Calculated properties

Ta2NbSb in Ama2 by DFT (PBEsol) (remark: without LO-TO splitting) => maximum zone-center phonon frequency (no LO-TO splitting) 250 1/cm
cubic In4Cu in Pm-3m by HSE06 hybrid DFT (remark: doubtful: it includes the strain energy of another functional's geometry) => formation energy 0.1 eV/atom
AlHf2N MAX phase by r2SCAN+rVV10 => V/N 15 Å³ per atom
trigonal Al3Ga2InN6 in P3m1 by GAM (remark: doubtful: it includes the strain energy of another functional's geometry) => formation energy -0.3 eV/atom
trigonal W2Ti in P-3m1 by r2SCAN meta-GGA => ρ0λ within the basal plane 6.846 10⁻¹⁶ Ω m², c-axis resistivity–mean free path product 7.614 10⁻¹⁶ Ω m²
Pt3In4 in R-3m by rev-vdW-DF2 => D(E) averaged from about 0.2 eV below to about 0.2 eV above EF 0.376 states/eV per atom
tetragonal CoAgCuBr4 in I-4 by r2SCAN meta-GGA => lowest q = 0 optical phonon frequency ν_opt (minus sign if imaginary) 35.27 1/cm
rhombohedral Hg4MgSe2Te3 in R3m by AM05 => V/N 32 Å³ per atom
tetragonal AlOsMn in P4/nmm by HSE06 hybrid DFT => D(E) averaged from about 0.2 eV below to about 0.2 eV above EF 0.410 states/eV per atom
monoclinic AlGaSc2N4 in P2/m, +2% uniaxial deformation along [100] by PET-OMat-S (machine-learned potential) => total energy per atom referenced to zero strain 3.430 meV atom⁻¹, uniaxial stress (+ tensile, − compressive) 5.227 GPa
trigonal PtSnS3Se in P3m1 by rVV10 (remark: doubtful: it relaxed to a cell whose proportions differ from the given one's by over 8%) => V/N 22 Å³ per atom
orthorhombic TiHfCN in Pmn2_1 by r2SCAN meta-GGA => V/N 12 Å³ per atom
cubic AuIr4Lu in F-43m, lattice fixed to that of LuNi4Au by mBEEF => D(E) averaged from about 0.2 eV below to about 0.2 eV above EF 0.827 states/eV per atom
trigonal Ga5InSb3As3 in P3m1 by HSE12 => calculated bandgap 0.3 eV
monoclinic Al2GaSbP2 in Cm by r2SCAN meta-GGA => V/N 23 Å³ per atom
trigonal Nb2WTaS8 in P3m1 by r2SCAN+D3(BJ) => ρ 5.832 g/cm³, avg. NN distance rNN 2.452 Å, lattice parameter a 3.288 Å, c lattice constant 24.55 Å, Nb-site bond length averaged over the 6 nearest neighbours 2.461 Å
rhombohedral TiSn2Se6 in R-3 by r2SCAN+rVV10 (remark: doubtful: it includes the strain energy of another functional's geometry) => formation energy -0.7 eV/atom
orthorhombic ordered Zr0.25Ti0.75N in Pmmm by r2SCAN+SOC => V/N 10 Å³ per atom
orthorhombic Cr4N in Cmmm, at a pressure of 7.5 GPa by mBEEF => V/N 10 Å³ per atom
monoclinic SnCsH in P2_1/m by PBEsol+SOC (remark: without LO-TO splitting) => maximum zone-center phonon frequency (no LO-TO splitting) 1500 1/cm
MnPt2 in Immm by TPSS (remark: not the ground state; doubtful: it includes the strain energy of another functional's geometry) => formation energy -0.3 eV/atom
orthorhombic TaZn2N3 in Cmc2_1 by AM05 => V/N 13 Å³ per atom
orthorhombic ZnSnO3 (zinc metastannate) in Amm2 by evGW0@r2SCAN => calculated bandgap 2.8 eV; vs experimental value: ZnSnO3 (phase not stated): band gap = 3.5 eV (1e+20 carriers per cm³)
tetragonal Zn2GeSe4 in I-42m by DFT-LDA => V/N 23 Å³ per atom
orthorhombic Nb2HfCaB8 in Immm by DFT-LDA => calculated bandgap 0.0 eV
tetragonal CGe2Si5 in I-42m by rSCAN => calculated Eg (direct) 0.522 eV
hexagonal ordered In0.5Al0.5Ag3 in P-6m2 by HISS => D(E) averaged from about 0.2 eV below to about 0.2 eV above EF 0.283 states/eV per atom
GaAlNP in P3m1, -1.5% uniaxial strain along [11-20] by HSE06 hybrid DFT => calculated bandgap 0.0 eV
cubic InPd2 in Fd-3m by optB88-vdW => D(E) averaged from about 0.2 eV below to about 0.2 eV above EF 0.716 states/eV per atom
Hf3Ru in Immm by SevenNet-l3i5 (machine-learned potential) => V/N 20 Å³ per atom
orthorhombic Al3CdRu2 in Cmmm by LAK => D(E) averaged from about 0.2 eV below to about 0.2 eV above EF 0.297 states/eV per atom
tetragonal Ni2TiSi2 in P4/mbm by r2SCAN meta-GGA => D(E) averaged from about 0.2 eV below to about 0.2 eV above EF 0.524 states/eV per atom, largest on-site spin moment 0.000 Bohr magnetons, near-EF spin polarization 0.28 %